crystal & space group & method & result \\
\hline
monoclinic CH$_9$Cl$_2$N$_5$ & P2$_1$/c & r²SCAN+rVV10 & electrons per atom (filled shells, C 2p) 1.7; band centre from the valence band top (filled shells, C 2p) -6.33 eV; electrons per atom (filled shells, H 1s) 0.5; band centre from the valence band top (filled shells, H 1s) -7.24 eV; electrons per atom (filled shells, N 2p) 3.8; band centre from the valence band top (filled shells, N 2p) -5.62 eV \\
rhombohedral W$_2$NiLa$_2$Ba$_2$O$_{12}$ & R$\bar{3}$m & HSE06 hybrid DFT & calculated least direct gap 4.10 eV; calculated band gap with spin-orbit coupling 4.04 eV \\
tetragonal InZn$_4$Ag$_3$Ba$_2$ & P$\bar{4}$m2 & r2SCAN meta-GGA & formation energy -0.2 eV/atom \\
hexagonal GaSrSbO & P6$_3$mc & r2SCAN meta-GGA & shear modulus 31.4 GPa; Young's modulus 78.5 GPa; Poisson ratio 0.25; density 5.16 g/cm³; hydrostatic bulk modulus 51.0 GPa; universal anisotropy index 0.25 \\
orthorhombic TaTiN & Pnma & r2SCAN meta-GGA & shear modulus 111 GPa; Young's modulus 286 GPa; Poisson ratio 0.30; density 10.5 g/cm³; hydrostatic bulk modulus 233 GPa; universal anisotropy index 0.46 \\
hexagonal In$_3$Ti$_3$Zr & P6$_3$/m & r2SCAN meta-GGA & net magnetic moment 0.0 μB/atom \\
RbLiMnI4 & I-4 & r²SCAN+U+rVV10 & mean electron effective mass 2.50 m_e \\
inverse Heusler CoMn$_2$Si & F$\bar{4}$3m & r2SCAN meta-GGA & permittivity at 633 nm (ε1) 16; permittivity at 633 nm (ε2) 20 \\
cubic FeMn$_3$N & Pm$\bar{3}$m & r2SCAN meta-GGA & interband ε2 (0.5 eV) 46; interband ε2 (0.75 eV) 42; interband ε2 (1 eV) 33; interband ε2 (1.25 eV) 30; interband ε2 (1.5 eV) 22; interband ε2 (2 eV) 18 \\
tetragonal NiCo$_2$Mo & I4/mmm & r2SCAN meta-GGA & net magnetic moment 0.0 μB/atom \\
Cr2SnGeO8 & C2/m & HSE06 hybrid DFT & sizes of the largest moments within atomic spheres (Cr) 1.75 μB \\
SrZnPuO5 & C2/c & r²SCAN+U & field gradient Vzz (Sr) 12.3 ×10²¹ V/m²; field gradient's asymmetry (Sr) 0.24; quadrupole coupling size (Sr) 91.0 MHz; highest NQR line (Sr) 15.1 MHz; field gradient Vzz (Zn) 4.94 ×10²¹ V/m²; field gradient's asymmetry (Zn) 0.63 \\
hexagonal Al$_3$Ca & P6$_3$/mmc & r2SCAN meta-GGA & colour CIELAB (L*) 85; colour CIELAB (a*) -1; colour CIELAB (b*) 0.00; colour CIELAB (C*) 1 \\
orthorhombic CuCaSrTe$_3$ & Cmcm & r²SCAN+rVV10 & states at Fermi level with spin-orbit coupling 0.51 per eV per atom \\
tetragonal Ag$_3$Ti & P4/nmm & r2SCAN meta-GGA & plasma frequency 5.25 eV; rms Fermi velocity 7.59 ×10⁵ m/s; resistivity times mean free path 14.7 ×10⁻¹⁶ Ω m²; lowest plasma frequency 4.59 eV; highest plasma frequency 5.55 eV; resistivity times mean free path along best axis 13.8 ×10⁻¹⁶ Ω m² \\
orthorhombic Al$_{10}$Ru$_2$Sc & Cmcm & r2SCAN meta-GGA & nearest neighbours (Ru–Al) 2.54 Å; nearest neighbours (Al–Al) 2.62 Å; nearest neighbours (Sc–Al) 3.06 Å \\
rhombohedral Co$_2$La$_5$B$_6$ & R$\bar{3}$m & r2SCAN meta-GGA & electrons per atom (filled shells, B 2p) 2.4; band centre from the Fermi level (filled shells, B 2p) -4.49 eV \\
orthorhombic Ga$_3$RuSc$_4$ & Pmm2 & r2SCAN meta-GGA & resistivity times mean free path along worst axis 54.2 ×10⁻¹⁶ Ω m² \\
tetragonal Rh$_5$La$_2$C$_3$ & P4/mbm & r2SCAN meta-GGA & shear modulus 60.2 GPa; Young's modulus 161 GPa; Poisson ratio 0.34; density 8.64 g/cm³; hydrostatic bulk modulus 163 GPa; universal anisotropy index 0.75 \\
monoclinic PaMn$_2$Se$_6$ & C2/m & r²SCAN+rVV10 & formation energy -1.0 eV/atom \\
cubic BiAu$_4$Ag & F$\bar{4}$3m & r2SCAN meta-GGA & colour CIELAB (L*) 78; colour CIELAB (a*) -1; colour CIELAB (b*) 7; colour CIELAB (C*) 7 \\
trigonal Zn$_2$Au$_2$CuZr & P$\bar{3}$m1 & r2SCAN meta-GGA & colour CIELAB (L*) 77; colour CIELAB (a*) 1; colour CIELAB (b*) 3; colour CIELAB (C*) 3 \\
orthorhombic PuULiSe$_4$ & Imma & r²SCAN+rVV10 & states at Fermi level with spin-orbit coupling 0.19 per eV per atom \\
VMnSb & F-43m & r2SCAN meta-GGA & net magnetic moment 0.3 μB/atom \\